Simulation summary

DD-PBE0 on HSE06 geometries gives a substitutional Re impurity at the Si site in 4H-carborundum (space group P6_3mc) (4H polytype, charge +2, spin 1/2, on the quasi-cubic site of Si, about C1 symmetry, nucleus: Re with 4 C at 1.94 to 1.95 Å, part of the defect and with the most spin) (remark: transition-metal guests' couplings missed their lab check; the orbital term is left out, and may be large) an axial ¹⁸⁷Re hyperfine coupling b (A∥ = a + 2b) of -161 MHz.
r2SCAN predicts that a substitutional S impurity at the N site next to a vacant N site in gallium mononitride (N↑ − N↓ equivalent to 0 μB at q = +2 and 1 μB at q = +1) (remark: the pair isn't bound at some charges; such values missed their lab check) has an emission width at 0 K (hole capture at charge +1) of 0.37 eV.
transition-state theory on PBEsol predicts that a lone Bi adatom at a square-microfaceted A step on Ru(0001) (remark: the same calculation in r2SCAN+rVV10 missed its lab check on barriers; only a scale, as the barrier is under 3 kT) has a rate per path of hopping on the terrace (400 °C) of 1.1e+11 s⁻¹.
DD-r2SCAN predicts that a substitutional C impurity at the Al site next to a vacant O site in corundum (aluminum(III) oxide) (total spin moment of 0 μB in the +1 charge state and 1 μB in the 0 charge state, with a metastable structure in the 0 charge state) (remark: one charge is never the lowest (negative U)) has a transition level above valence band (+1/0) of 5.75 eV and a transition level below conduction band (+1/0) of 4.40 eV.
r2SCAN+rVV10 on rescaled r2SCAN geometries predicts that the N interstitial in molybdenum hemicarbide (space group Pbcn) (another low-energy site, N with 6 Mo and 2 C neighbors, 2.07 Å from the nearest ideal Mo lattice position) (remark: not checked against measurements; the lowest interstitial has a host atom off its site, which may take a high barrier to reach) has a relative energy (above r2SCAN's most stable site, which has N next to 6 Mo and 1 C, host C displaced off the lattice sites; without zero-point energy) of 0.07 eV.
LAK on r2SCAN geometries predicts that a Ga atom (bonded to 4 O; to 5 O without the defect; 3.92 Å from the defect) at interstitial H (charge -1; as a hydroxyl; nearest metals Ga at 2.4 Å, In at 2.6 Å, In at 2.7 Å, In at 2.8 Å and In at 2.9 Å) in amorphous indium-gallium oxide (3:1 In:Ga) (remark: such values missed their lab check; a learned potential made the glass; metals trap two of the electrons, and in HSE06 such forms are almost never as stable as charge +1; includes a lasting rearrangement of the glass; the sign means little, as η is near 1) has a quadrupole coupling C_Q of ⁷¹Ga of 19.6 MHz.
r2SCAN+rVV10 predicts that the reaction SnH2* → SnH* + H* (decomposition of an adsorbed fragment; the group's H moves to a surface Ge atom that is bonded to its site) bridging neighbouring atoms of two dimers in one row (Ge and Ge) on clean Ge(001)-(2×1) apart from the reaction site (slab model with a 2.56 nm² lateral cell) (remark: the surface rearranged as it relaxed) has a H-Ge distance at the transition state (a bond that the reaction forms) of 2.04 Å, a Sn-H distance at the transition state (a bond that the reaction breaks) of 1.87 Å and a lower bound on the transition state's imaginary frequency of 87 cm-1.
binary-encounter-Bethe (BEB) theory on G0W0 levels//ωB97X-D3(BJ) gives gaseous TiMe4 (name: tetramethyltitanium) (remark: not checked against measurements) an electron-impact ionization rate coefficient (Maxwellian electrons, kT = 2 eV) of 5.3e-16 m³/s, an electron-impact ionization rate coefficient (Maxwellian electrons, kT = 3 eV) of 4.2e-15 m³/s, an electron-impact ionization rate coefficient (Maxwellian electrons, kT = 5 eV) of 2.6e-14 m³/s and an electron-impact ionization rate coefficient (Maxwellian electrons, kT = 10 eV) of 1.3e-13 m³/s.